First-principles data

Within PET-OMat-S (machine-learned potential), IrRhCu2 [P3m1] (remark: without LO-TO splitting) is found to have a highest phonon wavenumber at q = 0 (without LO–TO splitting) of 242 cm⁻¹.
W2RuCu [I4/mmm] was studied in r2SCAN (remark: without LO-TO splitting), where its highest phonon wavenumber at q = 0 (without LO–TO splitting) equals 235 cm⁻¹.
hexagonal RuMo3N4 (ruthenium molybdenum nitride) [P-6m2] was studied in MACE-MPA-0 (machine-learned potential) (remark: without LO-TO splitting), where its highest phonon wavenumber at q = 0 (without LO–TO splitting) equals 588 cm⁻¹.
Within LDA, tetragonal BAl2P2As [I-4m2] (remark: without LO-TO splitting) is found to have a highest phonon wavenumber at q = 0 (without LO–TO splitting) of 636 cm⁻¹.
Within PBEsol, orthorhombic TiTaCu2 intermetallic [Pmmm] (remark: without LO-TO splitting) is found to have a highest phonon wavenumber at q = 0 (without LO–TO splitting) of 270 cm⁻¹.
hexagonal TaV2N3 (tantalum vanadium nitride) [P-6m2] was studied in PET-MAD-S 1.6 (machine-learned potential) (remark: without LO-TO splitting), where its highest phonon wavenumber at q = 0 (without LO–TO splitting) equals 672 cm⁻¹.
cubic beryllium tungstate [F-43m] was studied in PET-OMat-S (machine-learned potential) (remark: without LO-TO splitting), where its highest phonon wavenumber at q = 0 (without LO–TO splitting) equals 1039 cm⁻¹.
Within MACE-MPA-0 (machine-learned potential), beta-PdCu ([110] axis strained uniaxially by +1%) (remark: without LO-TO splitting) is found to have a highest phonon wavenumber at q = 0 (without LO–TO splitting) of 199 cm⁻¹.
hexagonal ZrMoC2 (zirconium molybdenum carbide) [P-6m2] was studied in PET-OMAD-S (machine-learned potential) (remark: without LO-TO splitting), where its highest phonon wavenumber at q = 0 (without LO–TO splitting) equals 714 cm⁻¹.
cubic potassium sulfide [Fm-3m] was studied in PBEsol (remark: without LO-TO splitting), where its highest phonon wavenumber at q = 0 (without LO–TO splitting) equals 168 cm⁻¹.
antifluorite sodium telluride was studied in PBEsol (remark: without LO-TO splitting), where its highest phonon wavenumber at q = 0 (without LO–TO splitting) equals 157 cm⁻¹.
Within PET-OMAD-S (machine-learned potential), rhombohedral ScGaPAs [R3m] (remark: without LO-TO splitting) is found to have a highest phonon wavenumber at q = 0 (without LO–TO splitting) of 336 cm⁻¹.